Simulation summary

## AgPt₃ (P-6m2, #187), Au_Ag defect, 1 in 9
r²SCAN results
substitutional energy: 0.11 eV

## Zn₄S₃Te (Amm2, #38), Bi_Te defect, 1 in 4
GGA-PBEsol results
remark: doubtful
substitutional energy: 2.03 eV

## In₅Ag₂Ca (Immm, #71), Li_Ag defect, 1 in 6
N12 results
remark: doubtful: it includes the strain energy of another functional's geometry
substitutional energy: -0.24 eV

## Nb2CuCS2 (P3m1), Ta substituting for Nb (3-fold site), 1 in 8
r2SCAN+SOC results
substitutional energy: 0.14 eV

## ScSCl (Pmmn, #59), Zr_Sc defect, 1 in 8
vdW-DF-cx results
remark: doubtful: it includes the strain energy of another functional's geometry
substitutional energy: 1.36 eV

## SbTe5 (P2/m), P substituting for Sb, 1 in 4
PET-OMat-S (machine-learned potential) results
substitutional energy: 0.89 eV

## RuCaO₄ (I4₁/amd, #141), La_Ca defect, 1 in 6
r2SCAN+rVV10 results
substitutional energy: -1.47 eV

## ZnIrYLa (F-43m, #216), Gd_La defect, 1 in 8
HSE results
remark: doubtful: it includes the strain energy of another functional's geometry
substitutional energy: -0.19 eV

## Cu2GeS3 (Imm2), Pb substituting for Ge, 1 in 5
optB88-vdW results
remark: doubtful: it includes the strain energy of another functional's geometry
substitutional energy: 0.54 eV

## GaNiPtRh (F-43m, #216), Mn_Pt defect, 1 in 8
GGA-PBEsol results
substitutional energy: 0.28 eV

## Na2PtTe2 (Cmc21), As substituting for Te (5-fold site), 1 in 12
r2SCAN+rVV10 results
remark: doubtful: it includes the strain energy of another functional's geometry
substitutional energy: 1.11 eV

## tetragonal SiS₂ (I-42d, #122), Zn_Si defect, 1 in 8
HSE results
substitutional energy: 3.36 eV

## ZnGaInO₄ (R3m, #160), Tl_Zn defect, 1 in 4
MACE-MPA-0 (machine-learned potential) results
substitutional energy: 2.35 eV

## L12 Cu₃Au (Pm-3m, #221), Li_Cu defect, 1 in 24
GGA-PBEsol results
substitutional energy: -0.61 eV

## PdMg₅ (P31m, #157), Pt_Pd defect, 1 in 12
r²SCAN results
substitutional energy: -0.60 eV

## L21 SnCo₂Mn, Pt_Sn defect, 1 in 8
r2SCAN+rVV10 results
substitutional energy: 0.19 eV

## hexagonal La2O3 (P-3m1), Se substituting for O (4-fold site), 1 in 27
GGA-PBEsol results
substitutional energy: 4.91 eV

## Ga₄CaO₇ (C2/c, #15), Ge_O defect (site 1 of 4), 1 in 14
r²SCAN results
substitutional energy: 7.12 eV

## MgLa2Ir3Ge4 (P-4m2), Cd substituting for Mg, 1 in 4
HSE results
substitutional energy: 0.57 eV

## L12 Pt₃Ti, Ir_Ti defect, 1 in 8
r²SCAN results
substitutional energy: 4.42 eV

## PdSrGe₃ (I4mm, #107), Cd_Pd defect, 1 in 5
GGA-PBEsol results
substitutional energy: 1.69 eV

## Pd5InGe (P4/mmm), Li substituting for Pd (12-fold site), 1 in 20
LDA results
remark: doubtful: it includes the strain energy of another functional's geometry
substitutional energy: -0.57 eV

## Sn₈Cu₇Au (P2/m, #10), As_Sn defect (site 3 of 3), 1 in 16
GGA-PBEsol results
substitutional energy: 0.37 eV

## Ti3GaC (R-3m), Pb substituting for Ga, 1 in 7
r2SCAN+SOC results
remark: doubtful: it includes the strain energy of another functional's geometry
substitutional energy: 0.85 eV